Calculated properties

tetragonal Ag₂InAlSe₄ (space group I4̄)
functional: hybrid DFT (HSE06)
net magnetization: 0.00 μ_B/atom

LTT La₂CoO₄
functional: DFT (r2SCAN)
net magnetization: 0.00 μ_B/atom

monoclinic HgIn₄Te₂Se (space group P2/m)
functional: r2SCAN+rVV10
net magnetization: 0.00 μ_B/atom

cubic MgRhBi (space group F4̄3m)
functional: r2SCAN+rVV10
net magnetization: 0.00 μ_B/atom

tetragonal Zn₃MnS₄ (space group I4̄2m)
functional: r2SCAN+U
net magnetization: 0.00 μ_B/atom

trigonal Mg₂HgF₆ (space group P3̄1m)
functional: DFT (r2SCAN)
net magnetization: 0.00 μ_B/atom

Ti2Ta2In (space group I4/mmm)
functional: DFT-PBEsol
net magnetization: 0.00 μ_B/atom

tetragonal LiY₂TlO (space group P4/mmm)
functional: DFT (r2SCAN)
net magnetization: 0.00 μ_B/atom